Simulation summary

| Formula | Symmetry | System | Method | Remark | Result |
|---|---|---|---|---|---|
| Tl2SnF2Br2Cl2 | C2/m | - | LDA | - | electron band mass 0.75 m_e |
| MnNi5 | Cmmm | (010) surface, 5.2 Å film | HSEsol | - | net spin moment 1.37 μ_B/atom |
| MgRh4Zn3 | R-3m | - | HSE06 | - | calculated energy gap 0.00 eV |
| D88 Si3Zr5 | - | Fe substituting for Zr (Fe_Zr) (8-fold site), 1 out of 20 | r2SCAN+rVV10 | - | substitution energy 1.59 eV |
| CaCuMg | P4/nmm | Au substituting for Cu (Au_Cu), 12.5% Au-doped | BEEF-vdW | - | density of states within about 0.4 eV of the Fermi energy 0.594 states/eV per atom |
| Cl6KTc | R-3m | - | r2SCAN | - | a 9.258 Å; lattice constant c 8.391 Å; ρ 2.797 g/cm^3; nearest-neighbor distance averaged over all atoms 2.445 Å; mean bond length at the K site for 12-fold coordination 3.445 Å |
| Ba3O5Si | I4/mcm | Mo substituting for Si (Mo_Si), 1 out of 4 | evGW@r2SCAN | doubtful | calculated maximum gap around the Fermi energy 2.339 eV |
| CaSiSr | F-43m | (110) facet, 10.4 Å slab | GW (G₀W₀@r2SCAN) | - | calculated energy gap 1.08 eV |
| FeNi2Pt | P4/mmm | - | PBEsol+DMFT | - | maximum dynamically screened moment of a d shell in the paramagnetic state 2.654 μ_B; instantaneous d-shell moment (maximum over sites) 2.848 μ_B |
| D023 Ag3Mg | I4/mmm | (100) facet, 10.2 Å slab | r2SCAN | - | calculated energy gap 0.00 eV |
| Ag4Cd2GeS8Sn | Pm | - | HSE06 | - | E_form -0.44 eV per atom |
| MoSi6TaW | I4mm | - | rev-vdW-DF2 | - | density of states within about 0.2 eV of the Fermi energy 0.195 states/eV per atom |
| Cd2MgSTe2 | P3m1 | Hg substituting for Cd (Hg_Cd) (next to 3 S and 1 Te), 1 out of 8 | PBEsol | - | substitution energy 0.77 eV |
| Cu3Au-type Ni3Sn | - | - | HSE06 | - | density of states within about 0.4 eV of the Fermi energy 0.477 states/eV per atom |
| In2Se | P63/mmc | neutral In monovacancy (V_In), 24 atoms per supercell | rMS-RPBEl | - | density of states within about 0.4 eV of the Fermi energy 0.219 states/eV per atom |
| C2Hf3Si | P63/mmc | - | BEEF-vdW | - | density of states within about 0.4 eV of the Fermi energy 0.270 states/eV per atom |